First-principles data

Task: estimate the ωB97M-V//ωB97X-D3(BJ) result for the gas-phase reaction NH3 + Si(CH3)(OSiH3)3 → CH4 + Si(NH2)(OSiH3)3 (second reactant: a molecular model of a methyl; surface modeled: a low-k organosilicate) (remark: not checked against measurements).
Answer: ΔH‡(298 K) relative to separated reactants on the singlet surface 203.7 kJ mol⁻¹

Q: What does PBE0-D3(BJ)//ωB97X-D3(BJ) give for dissociative ionization of gas-phase SiFBr2 by electron impact to give SiFBr⁺ + Br + 2e⁻ (remark: not checked against measurements)?
A: The thermodynamic threshold energy at 0 K is 11.98 eV.

Task: estimate the HSE06 result for P_B in boron nitride (F-43m) (remark: a charge may not be stable; the host's gap may be too narrow).
Answer: E(2+/+) - E_VBM 4.28 eV, E_CBM - E(2+/+) 1.51 eV, E(+/0) - E_VBM 4.37 eV and E_CBM - E(+/0) 1.42 eV

Task: estimate the CCSD(T)//ωB97X-D3(BJ) result for the gas-phase ion-pair formation e⁻ + BH2(AsH3) → BH(AsH3)⁺ (rearranged) + H⁻ + e⁻ (remark: not checked against measurements; the neutral has a lower form).
Answer: thermodynamic threshold energy at 0 K 9.87 eV